First-principles data

Compound & Symmetry & Case & Functional & Remark & Result \\
\hline
cubic Al4P3N & P-43m & Ge on the P site, 1 out of 12 & DFT-PBE & - & substitutional energy 2.2 eV \\
full-Heusler NbFe2Al(110) surface & Fm-3m & 4.2 Å slab & DFT-r2SCAN & doubtful: it includes the strain energy of another functional's geometry & surface energy 2.8 J/m2 \\